First-principles data

The reaction O-H* + Ru(tmm)(CO)3 → O-Ru(CO)3(tmm·H)* (Ru(tmm)(CO)3 = tricarbonyl(trimethylenemethane)ruthenium) at a full inhibitor layer of 2,2,6,6-tetramethyl-3,5-heptanedione (enol) (bound by Hthd + OH* → C11H19O2* + H2O; 1.4 per nm²), less one molecule per cell, on OH-terminated amorphous SiO2 (4.1 OH nm⁻²) (1.45 nm² cell) was studied in rev-vdW-DF2//r2SCAN+rVV10 (remark: not checked against measurements; one patch of a glass that a learned potential made; the slab has a lower form), where its transition-state energy (relative to the separated reactants) equals 0.36 eV, its activation barrier (from the adsorbed state) equals 1.05 eV, its shift of the transition-state energy by the inhibitor (inhibited less uninhibited surface, each at its best site) equals 0.12 eV and its reaction energy (from the separated reactants to the adsorbed products) equals -0.79 eV.
MoCl3 surface species on an MoSi2(112) slab (tetragonal, Si-terminated) was studied in detailed balance with unit sticking on RPBE//rev-vdW-DF2 (remark: the same calculation in rev-vdW-DF2 missed its lab check on binding energies; some starts fell apart, so it may be short-lived), where its log10 of the desorption rate constant in s⁻¹ (200 °C) equals -17.7, its log10 of the desorption rate constant in s⁻¹ (300 °C) equals -11.4 and its log10 of the desorption rate constant in s⁻¹ (400 °C) equals -7.1.
An In atom (bonded to 5 O; 2.81 Å from the defect) at interstitial H (charge -1; as H on metal; nearest metals In at 1.8 Å, Zn at 1.8 Å, In at 2.8 Å, Zn at 2.8 Å and Zn at 3.0 Å) in non-crystalline In–Ga–Zn oxide with [In]:[Ga]:[Zn] = 3:1:2 was studied in r2SCAN (remark: not checked against measurements; a learned potential made the glass; usually not the lowest form at this charge; includes a lasting rearrangement of the glass; without the cell's charged background, about 0.2 eV higher per unit of positive charge; with the core hole its sign may differ), where its initial-state In 1s binding-energy shift (relative to its element's mean in the defect-free film) equals -0.08 eV and its initial-state In 1s binding-energy shift (relative to the same atom without the defect) equals -0.11 eV.
The reaction N-H* + Ru(EtCp)2 → N-Ru(EtCp)* + EtCpH (Ru(EtCp)2 = bis(ethylcyclopentadienyl)ruthenium) at a full inhibitor layer of methanesulfonic acid (bound by MeSO3H + NH2* → CH3SO3* + NH3; 3.4 per nm²) on amorphous Si3N4 with 4.3 NH2 and 4.3 NH per nm² (1.16 nm² cell, gas at 10 Pa) was studied in transition-state theory on optB88-vdW//r2SCAN+rVV10 (remark: not checked against measurements; a higher saddle may lie on the way; its edge-sharing tetrahedra may be unusually reactive; one patch of a glass that a learned potential made; the slab has a lower form; with estimated vibrations), where its log10 of the net rate per site in s⁻¹, ignoring competing reactions (150 °C) equals -41.0, its log10 of the net rate per site in s⁻¹, ignoring competing reactions (250 °C) equals -33.4 and its log10 of the net rate per site in s⁻¹, ignoring competing reactions (350 °C) equals -28.3.
Within HISS, Ge replacing Zr in monoclinic ZrO2 (net spin 0 μB at charge 0 and 1 μB at charge -1) (remark: one charge is never the lowest (negative U); such values missed their lab check) is found to have a vertical photoionization energy (electron release from charge -1) of 3.72 eV.
Within LDA, an antiparallel bilayer of HfS2 sliding from AbC AcB to AbC BaC stacking (sites lettered from the bottom, anions in capitals) (remark: the same calculation in r2SCAN+rVV10 missed its lab check) is found to have a width of a shear domain wall (Frenkel-Kontorova model) of 4.97 nm.
Within optB88-vdW//rev-vdW-DF2, the reaction (CH3)3CNH* → (CH3)3CN* + H* on Mo(321) (remark: not checked against measurements) is found to have a reaction energy (each species adsorbed separately) of -0.55 eV.
A vacancy on the C sublattice paired with F replacing C in 4H-SiC (4H polytype, charge -1, C1 symmetry) was studied in PBEsol at r2SCAN's lattice, where its bond length F-Si (at the defect) equals 1.636 Å.
Within LDA, wurtzite-structure AlN with 6.25% cation-site occupancy by zirconium and 2.08% charge-compensating metal-site vacancies (stress-free, one quasi-random Al44Zr3N48 cell, single domain) (remark: not checked against measurements) is found to have a piezoelectric constant e33 of 2.24 C/m², a piezoelectric constant e31 of -0.68 C/m², a piezoelectric constant e15 of -0.32 C/m² and a piezoelectric constant e31,f of a clamped film of -1.54 C/m².
One H2O molecule in low-k organosilicate glass (SiCOH) with a 1:3 CH3:Si ratio (Si30C10O55H30 supercell) (at one cell's bottleneck, centred 1.13 Å from the nearest atom of the undisturbed glass, closest contact H to O 1.84 Å, at the transition state) was studied in r2SCAN+rVV10 (remark: the glass is a bond-switching model), where its Bader charge of the molecule equals 0.00 e, its longest bond length in the molecule equals 0.973 Å, its largest displacement of an atom of the glass equals 1.45 Å and its strain energy of the glass equals 0.42 eV.
Within ωB97M-V/SMD//B3LYP-D4, the aqueous cleavage of the Si-Si bond of SiH-Si across the dimer of a nine-atom cage cut from Si(100) and capped with H (a cluster model of silicon) by water (3 further explicit waters, in pure water, direct path with no adduct) (remark: this method missed its lab check) is found to have an electronic energy of the reactant complex relative to the separated reactants of -22.4 kJ/mol, an electronic energy of the first transition state relative to the separated reactants (Si-O forms, Si-Si breaks and H transfer) of 62.5 kJ/mol, an electronic energy of the intermediate relative to the separated reactants (with the bond broken and a new group on the center) of 48.8 kJ/mol, an electronic energy of the second transition state relative to the separated reactants (2 H transfers) of 70.1 kJ/mol and an electronic energy of the product complex relative to the separated reactants of -76.8 kJ/mol.
Within HSE06, Sb on La's site in hexagonal La2O3 (P-3m1) (in its lowest form at each charge) (remark: not checked against measurements) is found to have a change in formation energy at a hydrostatic volume change of -1.5% (charge +2, Fermi level at the valence band top) of 12 meV, a change in formation energy at a hydrostatic volume change of +1.5% (charge +2, Fermi level at the valence band top) of -25 meV, a change in formation energy at -2% biaxial strain in the (001) plane (charge +2, Fermi level at the valence band top) of -230 meV, a change in formation energy at +2% biaxial strain in the (001) plane (charge +2, Fermi level at the valence band top) of 323 meV, a change in formation energy at -1% strain under uniaxial stress along [100] in the most favourable orientation (charge +2, Fermi level at the valence band top) of 35 meV and a change in formation energy at +1% strain under uniaxial stress along [100] in the most favourable orientation (charge +2, Fermi level at the valence band top) of 41 meV.
Within detailed balance with unit sticking on rev-vdW-DF2, (CH3)2NNH2 on Hf/N-terminated HfN(100) (remark: this method missed its lab check on binding energies; the program warned about an electronic state) is found to have a log10 of the desorption rate constant in s⁻¹ (200 °C) of 3.5, a log10 of the desorption rate constant in s⁻¹ (300 °C) of 6.0 and a log10 of the desorption rate constant in s⁻¹ (400 °C) of 7.7.
Co lattice-matched in-plane to an Ag(111) substrate was studied in r2SCAN+rVV10 (remark: this method missed its lab check on wetting; the reference is hcp Co, though this method puts fcc lower), where its energy per atom to add monolayer 1 from the unstrained bulk metal (negative if it wets) equals 1.21 eV, its energy per atom to add monolayer 2 from the unstrained bulk metal equals 0.22 eV, its energy per atom to add monolayer 3 from the unstrained bulk metal equals 0.38 eV and its change in surface energy from the first monolayer, against the bulk metal equals 2.70 J/m².
Within r2SCAN on r2SCAN+rVV10 geometries, one CO2 molecule in Si32C16O48H32 model of organosilicate glass (SiCOH) in which one bridge in four is CH2 (at one cell's bottleneck, in a ring of 9 Si, 1 C and 8 O atoms, centred 2.24 Å from the nearest atom of the undisturbed glass, closest contact O to H 2.08 Å) (remark: not checked against measurements; the glass is a bond-switching model; a lower path may be missing) is found to have a barrier to permeation (highest point of the easiest path through the glass, relative to the free gas) of 1.17 eV and a barrier to diffusion (highest point of the easiest path through the glass, relative to the lowest site) of 1.35 eV.
the gas-phase reaction Hf(CH3O)3Cp + cyclo[NHSiH2NHSiH2] → Hf(cyclo[NSiH2NHSiH2])(CH3O)2Cp + CH3OH (second reactant: a molecular model of a silazane ring of two Si; surface modeled: silicon nitride) was studied in r2SCAN-D4//ωB97X-D3(BJ) (remark: not checked against measurements; a structure keeps a stray imaginary mode), where its reaction enthalpy at 298 K equals 37.7 kJ/mol.
Within r2SCAN, an O atom (neighbours Ga at 1.85 Å (which has 4 O), Zn at 2.04 Å (5 O), In at 2.22 Å (5 O), Zn at 2.37 Å (5 O); 3.62 Å from the defect) at an O vacancy holding one H (charge -1; as H on metal; the missing O was bonded to 3 In and 1 Zn; nearest metals Zn at 1.7 Å, In at 2.0 Å, In at 2.3 Å, In at 2.3 Å and Zn at 3.0 Å) in non-crystalline InGaZnO4 (remark: such values missed their lab check; a learned potential made the glass; it may ionize in a larger cell; metals trap two of the electrons, and in HSE06 such forms are almost never as stable as charge +1) is found to have a quadrupole coupling C_Q of ¹⁷O of 3.31 MHz and a field-gradient asymmetry η of 0.85.
Within ωB97M-V/SMD//B3LYP-D4, the first transition state in the aqueous cleavage of the Zn-O bond of Zn(OH)(H2O)2-OSn(OH)3 (a cluster model of an oxide of In, Ga, Zn or Sn, such as IGZO or ITO) by HCl (3 further explicit waters, etchant at 1 mol/L, its parts already together, a path on which the metal first binds the new group; at this point: Zn-Cl forms) is found to have a Zn-O Wiberg bond order (bond to the leaving group) of 0.16, an intrinsic atomic orbital charge on the central Zn of 1.56 e, an intrinsic atomic orbital charge on the leaving O of -0.98 e and a Zn-Cl Wiberg bond order (forming bond) of 0.05.
Within CCSD(T)//ωB97X-D3(BJ), gaseous HfCl3I (name: trichloroiodohafnium) (remark: not checked against measurements; probably a little low, as the bonds to iodine come out too short) is found to have a vertical electron affinity of 0.69 eV and an anion vertical detachment energy of 2.12 eV.
Within r2SCAN, cubic SiC (3C, F-43m) doped with 4.5×10²⁰ cm⁻³ Sn (0.926% of the C sites) (periodic array of neutral dopants, at the undoped r2SCAN lattice, no spin-orbit coupling) (remark: not checked against measurements) is found to have a shift on doping of the lowest level into which the conduction band edge splits of -0.092 eV, a spectral weight of the lowest level into which the conduction band edge splits of 32 %, a shift on doping of the second-lowest level into which the conduction band edge splits of 0.030 eV and a spectral weight of the second-lowest level into which the conduction band edge splits of 66 %.
The reaction Ca* + 2 F* + CH4(g) → Ca vacancy + CaF(CH3)(g) + HF(g) at a top Ca atom (originally bonded to 7 F) on (111)-oriented CaF2 surface (1.52 nm² cell) was studied in r2SCAN+rVV10 (remark: this method missed its lab check on which materials etch), where its overall reaction energy per atom removed equals 9.33 eV.
Within optB88-vdW//rev-vdW-DF2, the loss of one F atom from adsorbed CHC(O)CF2O to the Cu(111) surface, leaving CHC(O)CFO* and F* (remark: not checked against measurements) is found to have a reaction energy (each species adsorbed separately) of -0.51 eV.
Within detailed balance with unit sticking on rev-vdW-DF2, surface-bound PtCl2 on PtSi (011) in the b < a < c axis setting, Si-terminated (remark: this method missed its lab check on binding energies) is found to have a log10 of the desorption rate constant in s⁻¹ (200 °C) of -29.9, a log10 of the desorption rate constant in s⁻¹ (300 °C) of -21.9 and a log10 of the desorption rate constant in s⁻¹ (400 °C) of -16.3.
the gas-phase reaction Sn(dmamp)2 → Sn(dmamp) + dmamp (dmamp: 1-dimethylamino-2-methyl-2-propoxo) was studied in a collision-limit estimate on PBE0-D3(BJ) (remark: not checked against measurements), where its log10 of an upper bound on the high-pressure rate constant in s⁻¹ (200 °C) equals -17.9, its log10 of an upper bound on the high-pressure rate constant in s⁻¹ (300 °C) equals -11.0 and its log10 of an upper bound on the high-pressure rate constant in s⁻¹ (400 °C) equals -6.1.
Within r2SCAN, Zn at the Σ13 (31-40)[0001] symmetric tilt grain boundary in hcp Ru (substituting for Ru 0.9 Å from the boundary plane, one solute atom per 0.83 nm²) (remark: this method missed its lab check) is found to have a segregation energy from a substitutional site in bulk Ru (negative if bound) of -0.69 eV.
Within r2SCAN with HSE06 band edges, In on Al's site in wurtzite AlN (P63mc) (in the growth that favours it most, with chemical potentials relative to the elements of 0 eV for In and -2.23 eV for Al) (remark: not checked against measurements) is found to have a formation energy with Fermi level at valence band top (charge 0) of 1.48 eV, a formation energy with Fermi level at valence band top (charge -1) of 7.45 eV, a formation energy with Fermi level at valence band top (charge -2) of 12.86 eV and a formation energy with Fermi level in mid gap of 1.48 eV.
a 2-atom W cluster on bare bixbyite In2O3(111) (lowest form found, including any reaction with the surface) was studied in r2SCAN+rVV10 (remark: it reacts with the surface, and a lower structure may well be missing), where its shortest W-W distance within the cluster equals 3.13 Å, its shortest distance to a surface O atom equals 1.71 Å, its net Bader charge on the cluster equals 3.57 e, its net Hirshfeld spin moment on the cluster equals 0.0 μB and its adhesion energy against the free cluster frozen in this shape (positive if bound) equals 11.91 eV.
Within r2SCAN-D4//ωB97X-D3(BJ), gaseous AlI3 (name: aluminium triiodide) (remark: not checked against measurements) is found to have a vertical electron affinity of 0.53 eV, an adiabatic electron affinity of 1.88 eV and an anion vertical detachment energy of 2.74 eV.
Within r2SCAN+rVV10, a Ge dangling bond (backed by three O) near the interface of nitrided GeO2 on Ge(001) (5.1 Å into the amorphous GeO2 from interface 1, total charge 0, reaction: Ge• + H2 → Ge-H + H) (remark: one path at one site in one model; the end was held apart, and is no minimum; not checked against measurements) is found to have a reaction energy (final less initial state) of 0.96 eV.
Within ωB97X-D3(BJ), gaseous TeH(SMe) (name: hydrido(methanethiolato)tellurium) is found to have a Hirshfeld charge on the Te atom of 0.06 e, a Hirshfeld charge on the lone H on the central Te of 0.00 e and a Hirshfeld charge on the methanethiolato ligand of -0.06 e.
Within r2SCAN+rVV10, Hf(NEt2)4 adsorbed on hydroxylated anatase TiO2(001), with 4.7 terminal OH per nm² (coverage 0.39 per nm², reacted: HfC16H41N4 (with H from the surface, unbound)) (remark: not checked against measurements; the real surface's reconstruction is left out; other products may be lower) is found to have a reactive adsorption energy from the gas (negative if exothermic) of -2.16 eV.
An inhibitor layer of octylphosphonic acid (bound by OctPO3H2 → PC8H18O3* + ½ H2) on clean W(110) (1.48 nm² cell) was studied in rev-vdW-DF2//r2SCAN+rVV10 (remark: r2SCAN+rVV10 missed its lab check on layers' densities and losses; its electronic state is in doubt), where its reaction energy per added molecule (from 4.7 to 5.4 per nm²) equals -2.01 eV and its reaction energy per added molecule (from 5.4 to 6.1 per nm²) equals 0.06 eV.